DFT results

Q: What does DFT-r2SCAN give for GaBr3Cl6 (R-3, no. 148)?
A: The field gradient Vzz at Cl is 21.28 10²¹ V/m², the asymmetry η of the gradient at Cl is 0.88, the quadrupole resonance frequency of ³⁵Cl is 23.61 MHz and the quadrupole coupling of ³⁵Cl is 42.05 MHz.

Task: estimate the r²SCAN+D4 result for phosphorus nitride dichloride (P3121, no. 152).
Answer: field gradient Vzz at Cl 28.93 10²¹ V/m², asymmetry η of the gradient at Cl 0.06, quadrupole resonance frequency of ³⁵Cl 28.59 MHz and quadrupole coupling of ³⁵Cl 57.15 MHz